First-principles data

Calculations on a two-dimensional (2D) nanosheet of ScNbSe2Te2 (Pmn2_1) (1 layer) with rVV10 yield a work function of 5.1 eV. With DFT (LDA), we obtain for a two-dimensional (2D) nanosheet of MoSTe (R3m) (2 layers) a cleavage energy of 0.4 J/m2. Calculations on a Mg-on-Li substitution in ilmenite-type LiNbO3 (1 in 8) with DFT-PBE (remark: doubtful: it includes the strain energy of another functional's geometry) yield a substitution energy of 0.2 eV. Calculations on Co2PtNi (Cmmm) with DFT-PBEsol yield a magnetic moment of 1.1 μB/atom. Calculations on TlBi (F-43m) with rVV10 (remark: doubtful: it includes the strain energy of another functional's geometry) yield a formation energy of 0.3 eV/atom. With DFT-PBE, we obtain for Co3ZnSi5 (P3m1) a density of states within about 0.2 eV of the Fermi level of 0.491 states/eV per atom, a shear modulus (Hill average) of 39.22 GPa, a Young's modulus (Hill average) of 108.4 GPa, an elastic constant C11 of 206.1 GPa, an elastic constant C12 of 127.4 GPa and an elastic constant C13 of 132.8 GPa. Calculations on a Sc-on-Ti substitution in TiTaAl6 (Cmmm) (1 in 4) with PET-MAD-S 1.6 (machine-learned potential) yield a substitution energy of 0.4 eV. With DFT-r2SCAN, we obtain for HfN (P6_3/mmc) (remark: doubtful) a mean Fermi velocity of 5.110 10⁵ m/s. With DFT-r2SCAN, we obtain for the (001) surface of K2NiF4-type Cs2AgF4 (I4/mmm) (7.4 Å film) a density of states within about 0.2 eV of the Fermi level of 0.465 states/eV per atom. With DFT-PBE, we obtain for the (001) surface of pyrite-type SnO2 (Pa-3) (10.3 Å film) an ionization potential of 7.3 eV. In experiments on SnO2 (P42/mnm), the ionisation energy is 7.9 eV (valence band maximum relative to vacuum). With DFT-PBE, we obtain for the neutral H interstitial in A15 Ti3Pt (32-atom cell, Ti-rich) a formation energy of -0.5 eV. With DFT-PBEsol, we obtain for the (110) surface of galena (PbS) (12.5 Å film) a mean distance to the nearest neighbour of 2.763 Å, a distance between the film's outermost nuclei of 10.41 Å and a shortest distance between two atoms of 2.745 Å. With DFT-PBEsol, we obtain for a Sb-on-Ge substitution (site 2 of 2) in ordered Mg0.5Zn0.5GeO3 (R3) (1 in 8) a lattice constant a of 5.042 Å, a lattice constant c of 13.91 Å, a mean distance from the doped site to its 6 nearest neighbours of 2.051 Å and a change in volume per atom of 3.159 %. Calculations on rocksalt ScSe (Fm-3m) with PW91 yield a density of states within about 0.2 eV of the Fermi level of 0.596 states/eV per atom and a mean Fermi velocity of 6.614 10⁵ m/s. Calculations on Nb substituting for W (site 2 of 2) in WN (P63/mmc) (1 in 16) with optB88-vdW (remark: doubtful: it includes the strain energy of another functional's geometry) yield a substitution energy of -1.9 eV. Calculations on Cu2GaAlO4 (P-3m1) with DFT-HSE06 yield a calculated smallest direct gap of 3.924 eV.